DFT results

diamond cubic Si (Fd-3m), Au on Si's site next to N on Si's site, charge 0, C3v symmetry, local vibrational mode: the only one, 2-fold degenerate
functional: r²SCAN
remark: the ground state's spin is unsure; another spin is lower in r2SCAN
harmonic wavenumber: 645 cm-1
harmonic wavenumber (64-site cell, one k-point): 630 cm-1
harmonic wavenumber (¹⁵N in place of ¹⁴N at the defect's N): 629 cm-1

OH-terminated amorphous SiO2 (4.1 OH nm⁻²), band of the bend of OH bonded to Si (mixed with the Si-O stretch of OH bonded to Si; one mode per cell) at the reacting site after the step O-H* + SiHCl3 → O-SiHCl2* + HCl, simulation cell of 1.5 nm²
functional: rev-vdW-DF2
remark: such values missed their lab check in r2SCAN+rVV10; one small patch, and a learned potential made the glass; the product may have lower forms
harmonic wavenumber: 882 cm-1